Calculated properties

MgPd2O3 (space group C2/m) was studied in DFT-r2SCAN, where its density equals 7.135 g/cm³, its mean distance to the nearest neighbour equals 2.048 Å, its lattice constant a equals 5.750 Å, its lattice constant b equals 8.820 Å, its lattice constant c equals 5.795 Å and its β of the conventional cell equals 115.4 °.
Cd1 Mg2 S4 Sn1 (space group #12) was studied in DFT-PBEsol, where its density equals 4.308 g/cm³, its mean distance to the nearest neighbour equals 2.640 Å, its lattice constant a equals 12.77 Å, its lattice constant b equals 3.806 Å, its lattice constant c equals 6.569 Å and its β of the conventional cell equals 99.86 °.
Within DFT-r2SCAN, Cd2 Mg2 Se3 Te1 (space group #156) is found to have a density of 4.545 g/cm³, a mean distance to the nearest neighbour of 2.642 Å, a lattice constant a of 4.358 Å, a lattice constant c of 14.17 Å and a mean distance from the Mg site to its 4 nearest neighbours of 2.635 Å.
Within r2SCAN+rVV10, I6 Se2 Sn5 (space group #12) is found to have a density of 5.467 g/cm³, a mean distance to the nearest neighbour of 2.989 Å, a lattice constant a of 14.21 Å, a lattice constant b of 4.398 Å, a lattice constant c of 14.86 Å and a β of the conventional cell of 98.09 °.